N₂H₄* + F* → NH₂NH* + HF* on Mo(110) predosed to 10.7 F per nm², A = 1.12 nm² by r2SCAN+rVV10//rev-vdW-DF2 (remark: the same calculation in rev-vdW-DF2 missed its lab check on clean surfaces' barriers; the layer rearranges into a higher form than its reference, and a lower one may exist; the layer has a lower arrangement that the search missed) → barrier height from the separately adsorbed reactants 1.19 eV
W(110) surface reaction C₆H₆* + O* → c-CCHCHCHCHCH* + OH* by rev-vdW-DF2 (remark: this method missed its lab check) → barrier height from the separately adsorbed reactants 1.49 eV
the reaction Rh(CH2CHCH2)3* + H* → Rh(CH2CHCH2)2* + CH3CHCH2* on Rh(211) by rev-vdW-DF2 (remark: this method missed its lab check; the saddle is only one stage's, and another may be higher; DFT didn't follow the whole path) → barrier height from the separately adsorbed reactants 1.07 eV
reaction Al(C2H5)3* + Ti(N(CH3)2)2Cl2* → Al(C2H5)3Cl* + Ti(N(CH3)2)2Cl* on Al-terminated γ-TiAl(110) by RPBE//rev-vdW-DF2 (remark: close to its periodic image, so may depend on the cell's size; further bonds break past the saddle) → barrier height from the separately adsorbed reactants 1.15 eV
reaction HCOOH* + F* → HCOO* + HF* on the Ru(0001) surface by r2SCAN+rVV10//rev-vdW-DF2 (remark: the same calculation in rev-vdW-DF2 missed its lab check; a lower minimum lies just before the saddle; the top lies below the separated reactants or products) → barrier height from the separately adsorbed reactants -0.14 eV
Langmuir–Hinshelwood step cyclo[C(CH₂CH₃)(O)CHCHCHCH](a) + O(a) → cyclo[C(CH₂CH₃)(O)CHCCHCH](a) + OH(a) over Ir(211) by RPBE//rev-vdW-DF2 → barrier height from the separately adsorbed reactants 2.31 eV
reaction H2* + F* → HF* + H* on Si-terminated hexagonal MoSi2(10-11) by optB88-vdW//rev-vdW-DF2 (remark: the same calculation in rev-vdW-DF2 missed its lab check; DFT didn't follow the whole path) → barrier height from the separately adsorbed reactants 1.44 eV
Al(C₂H₅)₃Cl + TaCl₄ → Al(C₂H₅)₂Cl + Ta(C₂H₅)Cl₄ reaction with all species adsorbed on Al-terminated Al₃Ta(110) by rev-vdW-DF2 (remark: this method missed its lab check; the program warned about an electronic state; the surface itself rearranges) → barrier height from the separately adsorbed reactants 1.60 eV
the reaction H2O* + O* → 2 OH* on Al/Ni-terminated NiAl(110) by r2SCAN+rVV10//rev-vdW-DF2 (remark: the same calculation in rev-vdW-DF2 missed its lab check) → barrier height from the separately adsorbed reactants 0.33 eV
reaction NH* + O* → OH* + N* on N/Ti-terminated TiN(100) by RPBE//rev-vdW-DF2 → barrier height from the separately adsorbed reactants 1.67 eV
ScI₃ + Al → ScI₂ + AlI (all species adsorbed on Al/Sc-terminated Al₃Sc(111)) by rev-vdW-DF2 (remark: this method missed its lab check) → barrier height from the separately adsorbed reactants 0.92 eV
reaction TiCl4* + Si* → TiCl3* + SiCl* on Si-terminated C54-TiSi2(111) by r2SCAN+rVV10//rev-vdW-DF2 (remark: the same calculation in rev-vdW-DF2 missed its lab check; the surface itself rearranges) → barrier height from the separately adsorbed reactants 0.55 eV
the reaction Al(CH3CH(CH2)CH3)3* + TiCl4* → Al(CH3CH(CH2)CH3)3Cl* + TiCl3* on Al-terminated Al3Ti(110) by r2SCAN+rVV10//rev-vdW-DF2 (remark: the same calculation in rev-vdW-DF2 missed its lab check; may include the slab's own magnetism; the saddle is only one stage's, and another may be higher; DFT didn't follow the whole path) → barrier height from the separately adsorbed reactants 1.43 eV
the reaction Co(EtCp)* + O* → Co(cyclo[C(CHCH3)CHCHCHCH])* + OH* on Co(0001) by r2SCAN+rVV10//rev-vdW-DF2 (remark: the same calculation in rev-vdW-DF2 missed its lab check) → barrier height from the separately adsorbed reactants 0.78 eV